Compound; Symmetry; Method; Remark; Enthalpy of formation [eV atom⁻¹]
PtCoAl; C2/m; r²SCAN; doubtful; -0.63
MgZrCu; P4/nmm, No. 129; r²SCAN; -; -0.11
Mn3Ir4; I4/mmm, No. 139; GGA-PBEsol; doubtful; -0.08
ZrTiS6; P-1, No. 2; BEEF-vdW; doubtful: it includes the strain energy of another functional's geometry; -1.15
NaClF; I4/mmm, No. 139; GGA-PBEsol; -; -1.78
CrCo4Ga3; P4/mmm, No. 123; r²SCAN; -; -0.12
WGe2; I4/mmm; r²SCAN; -; 0.13
In6GaN7; R3; SevenNet-l3i5+D3(BJ) (machine-learned potential); -; -0.09
ScO2; P42/mnm; r2SCAN+rVV10; -; -2.74
ZrMnPt2; P4/mmm, No. 123; GGA-PBEsol; -; -0.76
LaYAl2; Amm2, No. 38; vdW-DF-cx; doubtful: it includes the strain energy of another functional's geometry; -0.38
B2 RhMn; -; GGA-PBEsol; "not the ground state; doubtful: the cell's symmetry or starting geometry may have kept it from a lower structure"; -0.05